Simulation summary

[r2SCAN+rVV10] hydroxylated monoclinic ZrO2(001), with 7.5 bridging OH per nm², reaction O-Hf(NMe2)3* + H2O → O-Hf(NMe2)2(OH)* + HNMe2 (co-reactant's ligand exchange; following O-H* + Hf(NMe2)4 → O-Hf(NMe2)3* + HNMe2; the grafted Hf is bonded to two O and one OH of the surface), 1.07 nm² cell (remark: this method missed its lab check on barriers; the path ends above the lowest product, and the step's own rise may be far lower): energetic span of the reaction path, desorption included (largest rise from any state to a later one) = 1.06 eV
[HSE06-D3(BJ)//r2SCAN+rVV10 with a ωB97M-V cluster correction] low-cristobalite SiO2(101) with 4.9 NH2 per square nanometre, etch step (*O)SiF3 + HF(g) + H2O(g) → *OH + H2O(g) + SiF4(g) (HF breaking the last Si-O back bond, with H2O as the proton's relay; once the site has reacted with 2 HF), 1.63 nm² supercell (remark: r2SCAN+rVV10 missed its lab check on barriers; a better way to the gas may need less; a higher saddle may lie on the way; a lower path may exist; a proton is already shared or passed in the adsorbed state; the saddle covers only a later part of the step; the surface is metastable, as it has a lower form): overall reaction barrier, taken as the greatest climb from any state to a later one on the energy profile including desorption = 1.29 eV
[RPBE//r2SCAN+rVV10] aminated monoclinic HfO2(001) with bridging NH2 and OH densities of 3.8 and 3.8 nm⁻², etch step *Hf + *OH + HF(g) + NH3(g) → *Hf-F + H2O(g) + NH3(g) (HF turning OH into H2O, with NH3 as the proton's relay), surface unit cell of 1.06 nm² (remark: not checked against measurements; a higher saddle may lie on the way; other bonds change too; the barrier may be largely the molecule's release from another site; the path doesn't form the gaseous product; the surface is metastable, as it has a lower form): effective barrier including desorption, defined as the largest rise from any state to a later state = 0.54 eV
[ωB97M-V//r2SCAN+rVV10] BaF2 (111) surface, ligand transfer F* + BCl3 → Cl* + BFCl2, which hands Cl to a top Ba atom (originally bonded to 7 F), surface unit cell of 1.48 nm² (remark: r2SCAN+rVV10 missed its lab check on barriers; a lower path may exist; a more strongly bound state lies off this path; the saddle may be that of another motion): effective barrier including desorption, defined as the largest rise from any state to a later state = 0.78 eV
[RPBE//r2SCAN+rVV10] fluorinated β-Ga2O3(010) with 11.6 F/nm², ligand transfer F* + SnCl4 → Cl* + SnFCl3, which hands Cl to a top Ga atom (originally bonded to 3 F and 2 O), surface unit cell of 1.37 nm² (remark: r2SCAN+rVV10 missed its lab check on barriers; a higher saddle may lie on the way; a lower path may exist; a more strongly bound state lies off this path; the barrier may be largely the molecule's release from another site; the surface is metastable, as it has a lower form): effective barrier including desorption, defined as the largest rise from any state to a later state = 0.92 eV
[HSE06-D3(BJ)//r2SCAN+rVV10] hydroxylated α-Al2O3(0001), with 15.3 bridging OH per nm², reaction O-H* + Sn(OMe)4 → O-Sn(OMe)3* + MeOH (first ligand exchange), 1.37 nm² surface cell (remark: r2SCAN+rVV10 missed its lab check on barriers; the path ends above the lowest product, and the step's own rise may be far lower): overall barrier for reaction and desorption, taken as the largest uphill energy difference from any earlier to any later state = 0.68 eV
[rev-vdW-DF2//r2SCAN+rVV10] F-terminated bixbyite In2O3(111) (3.4 F nm⁻²), ligand transfer F* + SiCl2(CH3)2 → Cl* + SiFCl(CH3)2, which hands Cl to a top In atom (originally bonded to 3 O and 3 F), surface unit cell of 1.78 nm² (remark: r2SCAN+rVV10 missed its lab check on barriers; a more strongly bound state lies off this path; the reagent may bind far more strongly at the surface's O): effective barrier including desorption, defined as the largest rise from any state to a later state = 0.84 eV
[rev-vdW-DF2] outward O diffusion at the N-terminated (10-11) surface of ε-TaN, O overlayer of areal density 4.8 nm⁻² (4 atoms per cell), most weakly held atom rising from its optimal site 2.15 to 4.3 Å beneath the surface to its optimal site no more than 2.15 Å beneath it, remainder left adsorbed (remark: not checked against measurements; the saddle leads to a state with a displaced host atom): zero-point-exclusive overall barrier height = 3.14 eV, ZPE correction to Ea = -0.04 eV, rate prefactor ν at 300 °C = 9.3e+12 s⁻¹
[rev-vdW-DF2] inward migration of atomic oxygen at the (100) surface of copper, most weakly bound O adatom at a coverage of 5.1 atoms/nm² (3 per cell), the rest remaining adsorbed, from its most stable surface site to its most stable subsurface site within 2.15 Å of the surface (remark: not checked against measurements): zero-point-exclusive overall barrier height = 1.59 eV, ZPE correction to Ea = -0.02 eV, rate prefactor ν at 300 °C = 6.8e+12 s⁻¹
[rev-vdW-DF2//r2SCAN+rVV10] (111) crystal plane of beta-phase PbF2, as a surface, ligand transfer F* + HCl → Cl* + HF, which hands Cl to a top Pb atom (originally bonded to 7 F), surface unit cell of 1.35 nm² (remark: r2SCAN+rVV10 missed its lab check on barriers; a higher saddle may lie on the way; no saddle was found; other bonds change too): effective barrier including desorption, defined as the largest rise from any state to a later state = 0.65 eV
[rev-vdW-DF2//r2SCAN+rVV10] 5-fold site on the GaF3(01-12) surface, ligand transfer F* + SiHCl(CH3)2 → H* + SiFCl(CH3)2, which hands H to a top Ga atom (originally bonded to 5 F), surface unit cell of 2.01 nm² (remark: r2SCAN+rVV10 missed its lab check on barriers; a lower path may exist; a more strongly bound state lies off this path): effective barrier including desorption, defined as the largest rise from any state to a later state = 0.88 eV
[r2SCAN+rVV10 on rescaled rev-vdW-DF2 geometries] inward migration of atomic oxygen at the (10-10) surface of ruthenium, most weakly bound O adatom at a coverage of 4.3 atoms/nm² (3 per cell), the rest remaining adsorbed, from its most stable surface site to its most stable subsurface site within 2.15 Å of the surface (remark: not checked against measurements; the saddle leads to a state with another adatom moved): zero-point-exclusive overall barrier height = 3.40 eV
[ωB97M-V//r2SCAN+rVV10] hydroxylated hexagonal La2O3(0001), with 10.0 OH per nm², reaction O-H* + O-AlCl2* → (O)2AlCl* + HCl (later ligand exchange; following O-H* + AlCl3 → O-AlCl2* + HCl; the grafted Al is bonded to one O and one OH of the surface), 1.20 nm² cell (remark: r2SCAN+rVV10 missed its lab check on barriers; the products lie above the transition state; the saddle covers only part of the step): energetic span of the reaction path, desorption included (largest rise from any state to a later one) = 2.19 eV
[r2SCAN+rVV10 on rescaled rev-vdW-DF2 geometries] inward diffusion of C at the ferromagnetic Co(0001) surface, 2.1 C nm⁻², initial state: lowest-energy site ≤ 2.15 Å deep, final state: lowest-energy site 2.15–4.3 Å deep (remark: the same calculation in rev-vdW-DF2 missed its lab check; a lower route may have been missed): zero-point-exclusive overall barrier height = 1.91 eV
[rev-vdW-DF2//r2SCAN+rVV10] adsorbate-free In0.5Ga0.5As(110), etch step *AsH2 + *AsH → *As + AsH3(g) (AsH3 forming from AsH2 and a neighbouring AsH; once the site has reacted with 3 HBr), 1.46 nm² supercell (remark: not checked against measurements; a better way to the gas may need less; a higher saddle may lie on the way; the alloy is an ordered stand-in; the initial surface may have a lower form): overall reaction barrier, taken as the greatest climb from any state to a later one on the energy profile including desorption = 1.63 eV
[r2SCAN+rVV10 on rescaled rev-vdW-DF2 geometries] outward O diffusion at the mixed Si/Ti-terminated (131) surface of C54-TiSi2, axes a < b < c, the most weakly bound atom of an adsorbed layer of 9.5 O atoms/nm² (7 per cell), with the others left on the surface, from its most stable site up to 2.15 Å deep to that on the surface (remark: not checked against measurements): zero-point-exclusive overall barrier height = 0.79 eV
[RPBE on rescaled rev-vdW-DF2 geometries] O out-diffusion at Si-terminated ZrSi2(021), with c < a < b, 4.9 oxygen atoms per square nanometre adsorbed (3 per cell), the most weakly bound one diffusing from its most stable site between 2.58 and 5.16 Å deep to its most stable site up to 2.58 Å deep, the others staying on the surface (remark: not checked against measurements): zero-point-exclusive overall barrier height = 0.51 eV
[BEEF-vdW on rescaled rev-vdW-DF2 geometries] subsurface F migration toward the (100) surface of Rh, F coverage 1.7 nm⁻², outward, lowest-energy site at 2.15–4.3 Å depth → lowest-energy surface site (remark: not checked against measurements; the saddle leads to a state with a displaced host atom): zero-point-exclusive overall barrier height = 0.02 eV
[RPBE//r2SCAN+rVV10] Si(100)-(2×1) surface with every surface dimer terminated by one I per atom, etch step (*Si)2(*SiI)SiI → the surface without it + SiI2(g) (SiI2 leaving, with its neighbour's I), surface unit cell of 1.18 nm² (remark: r2SCAN+rVV10 missed its lab check on barriers; a ligand bridges two atoms, which the equation doesn't show; for the first to leave a perfect terrace; includes the strain of a crowded layer; the saddle may be that of another motion): effective barrier including desorption, defined as the largest rise from any state to a later state = 3.07 eV
[BEEF-vdW on rescaled rev-vdW-DF2 geometries] inward hopping of N at the Al termination of NiAl(100), most weakly bound N adatom at a coverage of 10.6 atoms/nm² (7 per cell), the rest remaining adsorbed, from its most stable surface site to its most stable subsurface site within 2.15 Å of the surface (remark: not checked against measurements): zero-point-exclusive overall barrier height = 6.00 eV
[RPBE on rescaled rev-vdW-DF2 geometries] N out-diffusion at Si-terminated NbSi2(10-12), areal density 1.0 N atoms/nm², from the strongest binding site no more than 2.15 Å below the surface to the strongest one on it (remark: not checked against measurements): zero-point-exclusive overall barrier height = 0.46 eV
[BEEF-vdW on rescaled rev-vdW-DF2 geometries] inward diffusion of H at the Al-terminated Al3Ti(110) surface, 1.4 H atoms/nm², from its most stable site up to 2.15 Å deep to that 2.15 to 5 Å deep (remark: not checked against measurements): zero-point-exclusive overall barrier height = 0.18 eV
[RPBE on rescaled rev-vdW-DF2 geometries] inward hopping of F at the Si termination of PtSi(011), axes b < a < c, the most weakly bound atom of an adsorbed layer of 10.1 F atoms/nm² (8 per cell), with the others left on the surface, from its most stable site on the surface to that up to 2.37 Å deep (remark: not checked against measurements; the layer reconstructs the surface, and other reconstructions may be lower; metastable, as a structure with a displaced host atom lies lower; the saddle leads to a state with a displaced host atom; the saddle leads to a state with another adatom moved): zero-point-exclusive overall barrier height = 3.27 eV
[rev-vdW-DF2] C penetration into TiSi(210) (Si/Ti termination), axes b < c < a, 1.0 C atoms/nm², from its most stable site up to 2.15 Å deep to that 2.15 to 4.3 Å deep (remark: not checked against measurements; a host atom moved far off its site): zero-point-exclusive overall barrier height = 1.89 eV, ZPE correction to Ea = 0.01 eV, rate prefactor ν at 300 °C = 4.5e+12 s⁻¹
[RPBE//r2SCAN+rVV10] adsorbate-free GaAs(110), etch step *AsH2 + *AsH → *As + AsH3(g) (AsH3 forming from AsH2 and a neighbouring AsH; once the site has reacted with 3 HCl), 1.35 nm² supercell (remark: not checked against measurements; a better way to the gas may need less; the initial surface may have a lower form): overall reaction barrier, taken as the greatest climb from any state to a later one on the energy profile including desorption = 1.38 eV
[RPBE//r2SCAN+rVV10] LiF (100) surface, ligand transfer F* + Si(CH3)3(OCH3) → OCH3* + SiF(CH3)3, which hands OCH3 to a top Li atom (originally bonded to 5 F), surface unit cell of 1.18 nm² (remark: r2SCAN+rVV10 missed its lab check on barriers; a lower path may exist; a surface atom is also pulled from its site; the product has a lower form): effective barrier including desorption, defined as the largest rise from any state to a later state = 2.47 eV
[RPBE//r2SCAN+rVV10] clean Ir(111), reaction F* + SiMe3* → SiMe3F (ligand's removal by a reducing agent's fragment; following SiMe3F → SiMe3* + F*; the grafted Si is bonded to one Ir of the surface), surface cell area 1.02 nm² (remark: not checked against measurements; a higher saddle may lie on the way; other bonds change too): energetic span of the reaction path, desorption included (largest rise from any state to a later one) = 0.66 eV
[rev-vdW-DF2//r2SCAN+rVV10] HfF4(-111), ligand transfer F* + Hhfac → hfac* + HF, which hands hfac to a top Hf atom (originally bonded to 6 F), 1.78 nm² cell (remark: r2SCAN+rVV10 missed its lab check on barriers; a more strongly bound state lies off this path): effective barrier including desorption, defined as the largest rise from any state to a later state = 0.66 eV
[RPBE on rescaled rev-vdW-DF2 geometries] subsurface C migration toward the (111) surface of Mo, 1.9 C/nm², most stable site at 2.15–4.3 Å depth → most stable site at depth ≤ 2.15 Å (remark: the same calculation in rev-vdW-DF2 missed its lab check): zero-point-exclusive overall barrier height = 1.60 eV
[HSE06-D3(BJ)//r2SCAN+rVV10] ScF3(100) surface at a six-coordinate site, ligand transfer F* + AlCl(CH3)2 → CH3* + AlFCl(CH3), which hands CH3 to a top Sc atom (originally bonded to 6 F), surface unit cell of 1.62 nm² (remark: r2SCAN+rVV10 missed its lab check on barriers; a higher saddle may lie on the way; a more strongly bound state lies off this path): effective barrier including desorption, defined as the largest rise from any state to a later state = 2.90 eV
[r2SCAN+rVV10] InF3 (01-12) surface, ligand transfer F* + AlCl3 → Cl* + AlFCl2, which hands Cl to a top In atom (originally bonded to 6 F), surface unit cell of 1.17 nm² (remark: this method missed its lab check on barriers; a higher saddle may lie on the way; a lower path may exist; a more strongly bound state lies off this path): effective barrier including desorption, defined as the largest rise from any state to a later state = 1.98 eV
[RPBE//r2SCAN+rVV10] H-covered Si0.25Ge0.75(001)-2×1, strained to the lattice of Si (−3.0%), reaction H* + H* → H2(g) (recombinative desorption) at neighbouring atoms of two dimers in one row (Si-H and Si-H), 2.36 nm² surface cell (remark: r2SCAN+rVV10 missed its lab check on barriers; one random arrangement of the alloy): overall barrier for reaction and desorption, taken as the largest uphill energy difference from any earlier to any later state = 2.18 eV